{"compound": "orthorhombic Sb2S3", "system": "-0.75% uniaxial strain along [001]", "method": "r2SCAN+rVV10", "calculated minimum direct band gap [eV]": 1.544, "measured": "unstrained Sb2S3 (Pnma): smallest direct gap 1.72 eV (single crystal, direct, optical absorption)"}